{"compound": "Li2MoO4", "space_group": "I-42m, no. 121", "method": "DFT-r2SCAN", "density [g/cc]": 3.10, "E_compound − E_competing phases [meV/atom]": 60, "atomization energy per atom [eV per atom]": 5.14, "experimental value": "Li2MoO4 (R-3): density 3.03 g/cm³ (single crystal)"}
{"compound": "Li3Au", "space_group": "P63/mmc, no. 194", "method": "DFT-r2SCAN", "density [g/cc]": 5.77, "E_compound − E_competing phases [meV/atom]": 23, "atomization energy per atom [eV per atom]": 2.41, "density of states at the Fermi level [per eV per atom]": 0.32}
{"compound": "TlAgTe", "space_group": "Pnma, no. 62", "method": "DFT-r2SCAN", "remark": "without LO-TO splitting", "highest phonon wavenumber at q = 0 (without LO–TO splitting) [1/cm]": 127}
{"compound": "Au2HfIn", "space_group": "Fm-3m, no. 225", "method": "DFT-PBEsol", "ω_log [meV]": 6.8, "clean-limit London penetration depth [nm]": 42, "ξ_clean [nm]": 3137, "electron–phonon coupling constant times mean square phonon energy [meV²]": 33}
{"compound": "BaMg5In2Te", "space_group": "I4/mmm, no. 139", "method": "r2SCAN+rVV10", "magnetization M [μ_B/atom]": 0.00}
{"compound": "Pt2PdSi", "space_group": "I4/mcm, no. 140", "method": "DFT-r2SCAN", "width of the spectral range with hyperbolic behavior [eV]": 0.00, "CIE 1976 a,b chroma": 5, "color coordinate L*": 80, "redness (a*)": -2, "CIELAB yellow-blue coordinate b*": 5, "smallest principal plasma frequency ħω_p [eV]": 2.60}
{"compound": "SrPd", "space_group": "Fm-3m, no. 225", "system": "spin-unpolarized", "method": "DFT-r2SCAN", "density [g/cc]": 5.51, "atomization energy per atom [eV per atom]": 3.37, "density of states at the Fermi level [per eV per atom]": 0.04}
{"compound": "Ca2Mn4As3P", "space_group": "P4mm, no. 99", "method": "r2SCAN+rVV10", "density [g/cc]": 4.72, "E_compound − E_competing phases [meV/atom]": 74, "atomization energy per atom [eV per atom]": 3.96}
{"compound": "MoPSe2", "space_group": "P-3m1, no. 164", "method": "r2SCAN+D4", "magnetization M [μ_B/atom]": 0.00}
{"compound": "ilmenite-type TiSnO3", "space_group": "R-3", "method": "optB86b-vdW", "ΔE_f [eV per atom]": -2.50}
{"compound": "KLaO2", "space_group": "R-3m", "method": "DFT-HSE06", "calculated lowest direct bandgap [eV]": 5.23}
{"compound": "Nb3In", "space_group": "Pm-3n", "method": "DFT-r2SCAN", "calculated energy band gap [eV]": 0.00, "experimental value": "band gap 0 eV (a metal, no gap)"}
{"compound": "DyReB2", "space_group": "Pnma, no. 62", "method": "DFT-r2SCAN", "shear modulus [GPa]": 144.1, "Young's modulus of elasticity [GPa]": 354}
{"compound": "Ba2ZnP2", "space_group": "Ibam, no. 72", "method": "r2SCAN+rVV10", "density [g/cc]": 4.73, "E_compound − E_competing phases [meV/atom]": -46, "atomization energy per atom [eV per atom]": 3.76}
{"compound": "CaAgTeF", "space_group": "P4/nmm", "method": "DFT-HSE06", "calculated energy band gap [eV]": 2.25}
{"compound": "PbBi2Po4", "space_group": "R-3m, no. 166", "method": "r2SCAN+rVV10", "density [g/cc]": 9.50, "E_compound − E_competing phases [meV/atom]": -4, "atomization energy per atom [eV per atom]": 2.78}
{"compound": "Na2SiS3", "space_group": "Cmc21", "method": "DFT-r2SCAN", "density [g/cc]": 1.97, "E_compound − E_competing phases [meV/atom]": 32, "atomization energy per atom [eV per atom]": 3.78}
{"compound": "Ba2CaO2I2", "space_group": "I4/mmm, no. 139", "method": "r2SCAN+rVV10", "cell volume per atom [Å3/atom]": 26.8}
{"compound": "MgHfWO6", "space_group": "P312", "method": "DFT-r2SCAN", "magnetization M [μ_B/atom]": 0.00}
{"compound": "Ga3AsO6", "space_group": "P-3, no. 147", "method": "r2SCAN+D4", "cell volume per atom [Å3/atom]": 11.3}
{"compound": "Ni3CdBiS2", "space_group": "R-3m", "method": "DFT-PBEsol", "resistivity ρ at 300 K [μΩ cm]": 25.0}
{"compound": "CaBi2Sb2O9", "space_group": "Fmm2, no. 42", "method": "DFT-r2SCAN", "conduction-band effective mass [m0]": 0.49}
{"compound": "Cs2PdI2Br4", "space_group": "I4/mmm", "method": "DFT-HSE06", "calculated energy band gap [eV]": 1.22}
{"compound": "SrMg2Sb2", "space_group": "P-3m1, no. 164", "method": "r2SCAN+rVV10", "conduction-band density of states effective mass [m0]": 1.15, "minimum directional electron effective mass [m0]": 0.24, "maximum directional electron effective mass [m0]": 1.45, "splitting between the lowest and next conduction bands at the conduction band minimum [eV]": 1.86, "hole DOS mass [m0]": 1.05, "hole effective mass in the lightest direction [m0]": 0.46}